First-principles data

Within LDA, orthorhombic magnesium metasilicate perovskite (remark: doubtful) is found to have a structural energy difference relative to the Pbcn form of 101.9 meV atom⁻¹.
Within LAK, orthorhombic AlTaO<sub>4</sub> (aluminum tantalate) in Cmmm, #65 (remark: doubtful: it includes the strain energy of another functional's geometry) is found to have a structural energy difference relative to the Pbcn form of 64.75 meV atom⁻¹.
rutile (titanium dioxide) was studied in rigid-ion Morse (force field), where its structural energy difference relative to the Pbcn form equals -33.14 meV atom⁻¹.
Within PET-OMAD-S (machine-learned potential), MgH2 in Pa-3 is found to have a structural energy difference relative to the Pbcn form of 26.21 meV atom⁻¹.
Within LDA, tetragonal zirconium dioxide (remark: doubtful: it includes the strain energy of another functional's geometry) is found to have a structural energy difference relative to the Pbcn form of -92.26 meV atom⁻¹.
Within PBE, rutile germania in P4<sub>2</sub>/mnm, #136 (relaxed from the rutile structure) is found to have a structural energy difference relative to the Pbcn form of -37.10 meV atom⁻¹.